Calculated properties

## sodium lithium selenide (NaLi<sub>2</sub>Se<sub>9</sub>) [Imm2, No. 44]
r2SCAN+D3(BJ)-ATM results
volume: 23.7 A^3/atom

## Mn-Co-Ga compound Mn<sub>2</sub>CoGa [F-43m, No. 216], biaxially strained by +1.2% in the (001) plane
r2SCAN results
volume: 12.8 A^3/atom

## Ta2WIr [Fm-3m]
r2SCAN results
volume: 16.4 A^3/atom

## Ru-Rh compound RuRh<sub>3</sub> [Cmmm, No. 65]
TPSS results
volume: 13.8 A^3/atom